Calculations on UCu$_{16}$Gd$_7$O$_{32}$ in #3 with r²SCAN+U (remark: the magnetic order is undecided) yield a net magnetization of 0.57 Bohr magnetons per atom. Calculations on a (0001)-oriented Sc$_3$LiS$_4$ surface in #166 with DFT (r2SCAN) yield a surface energy σ of 0.47 J/m2. Calculations on Cu$_3$LuO$_6$ in #12 with DFT (r2SCAN) yield an electronic part of the relative permittivity at the r²SCAN level of 13.73. With r²SCAN+rVV10, we obtain for a neutral Ag vacancy defect (VAg) in HgAgHf$_4$ in #123 (Ag-rich regime) a formation energy E$_f$ of 1.62 eV. Calculations on a (110)-oriented RhYTe surface in #216 with RPBE yield a DFT (RPBE) adsorption energy for H* of -0.21 eV. Calculations on Si2AsH4 in R-3 with a fit to the RPA's screening (on r²SCAN's bands) yield an inverse screening length of 0.90 Å⁻¹. Calculations on IrNiLa in #74 with DFT (r2SCAN) yield a root mean square Fermi velocity of 3.49 10⁵ m/s, a plasma frequency ω$_p$ along a of 3.64 eV, a b-axis plasma frequency of 3.68 eV and a Drude plasma frequency for E ∥ c of 3.02 eV. Calculations on RbSiF$_5$ in #5 with r²SCAN+rVV10 yield a bulk modulus B of 12 GPa. Calculations on the (0001) surface of skutterudite Co2Ge3S3 in R-3 (no spin) with DFT (r2SCAN) yield a surface energy σ of 1.20 J/m2. Calculations on Pd$_3$NiSc$_4$ in #229 with DFT (r2SCAN) yield an atomic volume of 17.4 Å³/atom. Calculations on a neutral O vacancy defect (VO) in Sc$_4$Pt$_3$PdO$_{14}$ in #166 (O-rich regime) with DFT (r2SCAN) yield a formation energy E$_f$ of 2.33 eV. With DFT (r2SCAN), we obtain for Co5Ge in C2/m a ΔE$_f$ of 0.03 eV per atom. Calculations on a (101)-oriented AlZn$_2$CuSe$_4$ surface in #121 (slab: large) with the study of adsorption in HSE06+D4 (starting from r²SCAN's structures) yield a ΔE$_{ads}$(CO) at the HSE06-D4 level of -0.79 eV. Calculations on ReV$_5$Si$_2$ in #134 with DFT (r2SCAN) yield a net magnetization of 0.00 Bohr magnetons per atom. With r²SCAN+rVV10, we obtain for Zn$_3$Pt in #139 a bulk modulus B of 158 GPa. Calculations on CsNaSi2 in I41/acd with hybrid DFT (HSE06) yield a calculated band gap of 1.47 eV. With DFT (r2SCAN), we obtain for ScBeCsSe$_3$ in #63 a bulk modulus B of 32 GPa. With r²SCANh, we obtain for Sr24HfOsW6N32 in P1 a calculated energy gap including spin-orbit interaction of 1.21 eV, a D$_{calc}$ of 5.54 g/cc and a decomposition energy (negative if stable) of 52 meV per atom. Calculations on a (132)-oriented Os$_3$Mn$_2$Si surface in #63 with DFT (r2SCAN) yield a workfunction of 4.86 eV. With DFT (r2SCAN), we obtain for Al$_4$In$_4$Se$_3$S$_5$ in #9 a net magnetization of 0.00 Bohr magnetons per atom. With DFT (r2SCAN), we obtain for IrSiSe in #14 a bulk modulus B of 161 GPa. Calculations on a (100)-oriented Na$_2$KSbSe$_3$ surface in #198 with r²SCAN+rVV10 yield an IP of 4.89 eV. With hybrid DFT (HSE06), we obtain for Sn$_2$TiO$_6$ in #34 a calculated E$_g$^dir of 3.70 eV, a calculated energy gap including spin-orbit interaction of 3.70 eV, a D$_{calc}$ of 6.12 g/cc and a decomposition energy (negative if stable) of 26 meV per atom. With DFT (r2SCAN), we obtain for Co9Pd2Al5Te2 in I4/mmm (remark: the magnetic order is undecided) a net magnetization of 0.00 Bohr magnetons per atom.